Computed values

With r²SCAN on HSE06 geometries, we obtain for a Ta dopant on a Hf site complexed with a Zr dopant on a Hf site (Ta(Hf)–Zr(Hf)) in monoclinic hafnium dioxide [P21/c] (charge 0, spin 1/2, about C1 symmetry, nucleus: Hf with 7 O at 2.04 to 2.26 Å, 3.29 Å from the atom with the most spin) (remark: hardly checked against measurements for such a metal; the isotropic part lacks core polarization) an isotropic ¹⁷⁷Hf hyperfine coupling a of 6.07 MHz and an axial ¹⁷⁷Hf hyperfine coupling b (A∥ = a + 2b) of 0.22 MHz.